First-principles data

formula  case  method  remark  result
amorphous InGaZnO4 cooled from the melt at 3 K/ps  O atom (bonded to 2 In and 1 Ga; 2.72 Å from the defect) at an O vacancy (charge 0; the missing O was bonded to 1 Ga and 2 Zn; nearest metals Ga at 1.4 Å, Zn at 1.8 Å, Zn at 1.9 Å, Ga at 2.9 Å and Ga at 3.0 Å)  DFT-r2SCAN  such values missed their lab check; a learned potential made the glass  quadrupole coupling C_Q of ¹⁷O 4.27 MHz; field-gradient asymmetry η 0.74
amorphous oxide with a metal composition of In:Ga:Zn = 3:1:1  O atom (neighbours In at 2.18 Å (which has 5 O), In at 2.22 Å (5 O), In at 2.36 Å (6 O), In at 2.39 Å (5 O); 2.61 Å from the defect) at an O vacancy holding one H (charge +1; as H on metal; the missing O was bonded to 3 In and 1 Ga; nearest metals Ga at 2.0 Å, In at 2.3 Å, In at 2.4 Å, In at 2.5 Å and In at 2.9 Å)  HSE06 on r2SCAN geometries  such values missed their lab check; a learned potential made the glass  quadrupole coupling C_Q of ¹⁷O 2.07 MHz; field-gradient asymmetry η 0.20
amorphous In-Ga-Zn oxide (In:Ga:Zn = 1:1:2)  O atom (bonded to 1 In and 3 Zn at 1.94 to 2.06 Å), defect-free, quenched sample 3  HSE06 on r2SCAN geometries  such values missed their lab check; a learned potential made the glass; the sign means little, as η is near 1  quadrupole coupling C_Q of ¹⁷O 2.65 MHz
amorphous In-Ga-Zn oxide (In:Ga:Zn = 4:1:1)  O atom (bonded to 3 In and 1 Zn; 2.51 Å from the defect) at an O vacancy holding two H (charge +2; as one H on metal and a hydroxyl; the missing O was bonded to 3 In and 1 Zn; nearest metals Zn at 1.9 Å, In at 2.1 Å, In at 2.2 Å, In at 2.4 Å and In at 3.6 Å)  LAK on r2SCAN geometries  such values missed their lab check; a learned potential made the glass  quadrupole coupling C_Q of ¹⁷O 3.26 MHz
amorphous oxide with a metal composition of In:Ga:Zn = 1:1:4  O atom (bonded to 4 Zn; 3.50 Å from the defect) at interstitial H (charge -1; as H on metal; nearest metals In at 1.8 Å, In at 2.0 Å, Zn at 3.0 Å, Zn at 3.0 Å and Zn at 3.2 Å)  HSE06 on r2SCAN geometries  such values missed their lab check; a learned potential made the glass; usually not the lowest form at this charge; includes a lasting rearrangement of the glass  quadrupole coupling C_Q of ¹⁷O 0.90 MHz
amorphous oxide with a metal composition of In:Ga:Zn = 4:2:3  O atom (bonded to 1 In, 2 Ga and 1 Zn; 2.89 Å from the defect) at an O vacancy (charge 0; the missing O was bonded to 1 In, 1 Ga and 1 Zn; nearest metals Ga at 1.5 Å, Zn at 1.6 Å, In at 2.1 Å, In at 3.2 Å and In at 3.4 Å)  HSE06 on r2SCAN geometries  such values missed their lab check; a learned potential made the glass  quadrupole coupling C_Q of ¹⁷O -2.03 MHz
amorphous oxide with a metal composition of In:Ga:Zn = 1:3:2  O atom (bonded to 2 Ga and 1 Zn; 2.86 Å from the defect) at an O vacancy holding two H (charge +2; as one H on metal and a hydroxyl; the missing O was bonded to 1 Ga and 3 Zn; nearest metals Ga at 1.7 Å, Zn at 2.1 Å, Zn at 2.2 Å, Zn at 2.7 Å and Ga at 3.0 Å)  LAK on r2SCAN geometries  such values missed their lab check; a learned potential made the glass; includes a lasting rearrangement of the glass  quadrupole coupling C_Q of ¹⁷O 5.39 MHz
amorphous GaZnO_x (Ga/Zn = 1/1)  O atom (bonded to 1 Ga and 3 Zn at 1.87 to 2.08 Å), non-defective cell, melt-quench realization 1  DFT-r2SCAN  such values missed their lab check; a learned potential made the glass  quadrupole coupling C_Q of ¹⁷O 3.04 MHz; field-gradient asymmetry η 0.87